* InGaO3 (indium gallium oxide) (space group R32, #155), ε_biax = -1.2% in the (0001) plane: DFT (PBE) (remark: doubtful) harmonic mean of the directional hole effective masses 2.333 m0
* Ba2ZrHfO6 (barium zirconium hafnium oxide) (space group P4/mmm, #123): DFT (r2SCAN) volume per atom 14.6 Å^3/atom
* WMoGeSi3 (space group Amm2, #38), -0.75% uniaxial strain parallel to [001]: DFT (PBE) strain energy E_s 1.049 meV atom⁻¹, stress along the uniaxial loading direction (positive for tension) -3.303 GPa
* NbPb2 (space group P6222): DFT (PBE) cell length a 5.660 Å, length of lattice vector c 7.688 Å, density ρ 11.85 g/cm³, average nearest-neighbour interatomic distance 3.027 Å
* ScTlMo2O8 (scandium thallium molybdenum oxide) (space group P-3m1, #164), -1.2% uniaxial strain parallel to [0001]: DFT (PBEsol) volume per atom 17.7 Å^3/atom
* In4PAs3 (space group P-43m, #215), +0.8% uniaxial strain parallel to [111]: PET-OMAD-S (machine-learned potential) volume per atom 27.6 Å^3/atom
* Sr2Br3I (space group P-6m2, #187), ε_biax = +1.5% in the (10-10) plane: GLLB-SC harmonic mean of the directional hole effective masses 3.024 m0
* In4Sb3I3 (space group P2/m): WC volume per atom 33.3 Å^3/atom
* 6H-BaTiO3, -1% uniaxial strain parallel to [1-100]: rigid-ion Morse (force field) strain energy E_s 0.848 meV atom⁻¹, stress along the uniaxial loading direction (positive for tension) -2.046 GPa
* WTi3Se5Te3 (space group P3m1, #156): rVV10 N(E) within ~0.4 eV of E_F 0.562 states/eV per atom
* Ba2SrTi3O9 (barium strontium titanium oxide) (space group P3m1, #156): WC effective mass of electrons 1.25 m0
* CoTe2, sheet, -1% biaxial strain in its plane: PET-OMAD-S (machine-learned potential) strain energy E_s 1.117 meV atom⁻¹, mean normal membrane stress (tension positive) -0.478 N/m